Simulation summary

gold [Fm-3m, #225], rhenium on the gold sublattice at the γus configuration for (111) slip by 1/6[11-2] by RPBE on r²SCAN geometries (remark: not checked against measurements) => ΔE_seg (site adjacent to the fault plane, nearest position, negative = segregation favored) 0.110 eV, E_seg at the most stable site near the fault, negative for binding 0.008 eV
clean Ru(0001) surface, reaction HfI4 → HfI3* + I* at a full inhibitor layer of acetylacetone (enol) (bound by Hacac → C5H7O2* + ½ H2; 2.5 per nm²), less one molecule per cell,, A = 1.57 nm², P = 10 Pa by transition-state theory on r²SCAN+rVV10 (remark: not checked against measurements; from a constrained structure, not a true saddle; the inhibitors move aside, over an unknown barrier; with estimated vibrations) => log10(r_net / s⁻¹) per site at 150 °C, competing reactions neglected 4.0, log10(r_net / s⁻¹) per site at 250 °C, competing reactions neglected 3.9, log10(r_net / s⁻¹) per site at 350 °C, competing reactions neglected 3.9
9-cation-layer free-standing (110) slab of NaCl-type ZnO (Fm-3m), before adsorption by HSE06 on r²SCAN+rVV10 geometries (remark: not checked against measurements) => surface energy per unit area (mean of both faces) 1.6 J/m^2, energy relative to bulk wurtzite (P63mc) 553.6 meV per cation, energy of the crystal that it was cut from relative to the bulk wurtzite (P63mc) phase 265.5 meV per cation, abs. face-to-face vacuum-level offset 0.00 eV
the reaction CH4* → CH3* + H* on Al-terminated Al3Ta(110) by harmonic transition-state theory on rev-vdW-DF2 (remark: this method missed its lab check on barriers) => log10 of the forward rate constant in s⁻¹ at 200 °C -5.4, log10 of the forward rate constant in s⁻¹ at 300 °C -2.6, log10 of the forward rate constant in s⁻¹ at 400 °C -0.6, log10 kb (s⁻¹ per site, unit coverages) at 300 °C 2.9, log10 of the reactive sticking coefficient at 300 °C -14.0
Mo(110)-(2×1) with 0.5 ML of O in threefold hollow sites, C atom (in C6H6, which has no bond to the surface; bonded to H and 2 C; one of 6 alike) of reacted (benzene)(1,3-cyclohexadiene)ruthenium (split into C6H8Ru (on Mo and O) and C6H6 (with no bond to the surface)), adsorbate coverage of 0.89 per nm² by RPBE ΔSCF on r²SCAN+rVV10 geometries (remark: its lab check passed, but had no case like this; other products may be lower; a charge-transfer final state, so the main line may lie higher) => carbon 1s electron binding energy below the Fermi level after calibration against a single experimental peak 284.19 eV
gas-phase dissociative electron attachment e⁻ + BCl(NEt2) → B(NEt2) + Cl⁻ by CCSD(T)//ωB97X-D3(BJ) (remark: not checked against measurements) => thermochemical threshold at 0 K 0.13 eV
a-InGaZnO (In:Ga:Zn = 2:1:3), Ga atom (bonded to 5 O; 2.79 Å from the defect) at an O vacancy (charge 0; the missing O was bonded to 1 In, 1 Ga and 2 Zn; nearest metals Ga at 1.7 Å, In at 1.9 Å, Zn at 2.0 Å, Zn at 2.6 Å and Ga at 2.8 Å) by HSE06 on r²SCAN geometries (remark: such values missed their lab check; a learned potential made the glass; it may ionize in a larger cell) => C_Q(⁷¹Ga) 15.6 MHz
quartz (silicon dioxide) [P3221, #154], defect pair of C on the Si site and a Cu interstitial defect, charge +1, C2 symmetry, local vibrational mode: the highest of 4 by RPBE at r²SCAN's lattice (remark: its lab check passed, but had no case like this; the structure may be metastable in r2SCAN; may lie within the host's longitudinal optical band) => ω_harm 1197 cm-1
free pair of neutral phosphorus and copper atoms, vs. Ecm, classical scattering on the repulsive part of V(r), lowest state found by scalar-relativistic LDA (remark: not checked against measurements) => σm at 100 eV 2.86 Å², σm at 300 eV 1.75 Å², σm at 1000 eV 0.906 Å², σm at 3000 eV 0.424 Å²
gas-phase dissociative ionization e⁻ + MoCpCl → MoCp + Cl⁺ + 2 e⁻ by B2GP-PLYP-D3(BJ)//ωB97X-D3(BJ) (remark: not checked against measurements) => thermochemical threshold at 0 K 18.37 eV
gas-phase electron-impact dissociative ionization C6F12O + e⁻ → CF3CFC(O)CF2CF3⁺ (rearranged) + CF3 + 2e⁻, parent molecule: perfluoro(2-methyl-3-pentanone) by ωB97M-V//ωB97X-D3(BJ) => thermochemical threshold at 0 K 13.08 eV
a-InGaZnO (In:Ga:Zn = 3:2:1), O atom (bonded to 2 In and 2 Ga; 2.48 Å from the defect) at an O vacancy (charge 0; the missing O was bonded to 2 In and 1 Ga; nearest metals In at 1.7 Å, In at 1.8 Å, Ga at 2.4 Å, In at 3.0 Å and Ga at 3.4 Å) by r2SCAN (remark: such values missed their lab check; a learned potential made the glass) => electric quadrupole coupling constant C_Q of the O-17 nucleus 3.28 MHz, quadrupolar asymmetry parameter ηQ 0.50
Ir(CH2CHCH2)(CH2CHCH) on Ir(111) by rev-vdW-DF2 (remark: this method missed its lab check) => formation energy E_f with respect to solid iridium and gaseous CH4 and H2 4.80 eV
wurtzite ZnO:Mg with 50% cation substitution and Mg columns running along the c axis, Zn24Mg24O48 supercell, zero stress by r²SCAN+rVV10 => crystal density 4.311 g/cc, effective polar phonon frequency for E ⊥ c 464 cm-1, effective polar-mode frequency along the c-axis 422 cm-1
hydrolytic cleavage of the silicon–germanium bond of the SiGe model compound SiH2(OH)-Ge(SiH3)3 by H2O in an aqueous medium, associative reaction in pure water with 3 more waters included explicitly by PBE0-D3(BJ)/SMD//B3LYP-D4 (remark: this method missed its lab check) => ΔG(separated reactants → reactant complex) at 25 °C 10.0 kJ/mol, Gibbs free energy of the first intermediate (adduct) relative to the separated reactants at 25 °C 47.4 kJ/mol, G_rel of transition state 2 (H transfer and Si–Ge bond rupture, 25 °C, zero at the isolated reactants) 55.3 kJ/mol, Gibbs free energy of the second intermediate (bond cleaved, new group on the central atom) relative to the separated reactants at 25 °C 31.8 kJ/mol, ΔG(separated reactants → H-transfer TS3) at 25 °C 37.2 kJ/mol, G(product complex) − G(separated reactants) at 25 °C -42.1 kJ/mol
hydrogen-terminated Ge(001)-2×1 surface, reaction Si (second layer) + Ge (top layer) → Si (top layer) + Ge (second layer) (direct exchange between the top two layers; the two bonded atoms swap places directly, with no adatom or vacancy to help), 2.56 nm² supercell by transition-state theory on r²SCAN+rVV10 (remark: not checked against measurements) => log10(k/s⁻¹) at 300 °C -12.6, log10(k/s⁻¹) at 400 °C -8.6, log10(k/s⁻¹) at 500 °C -5.6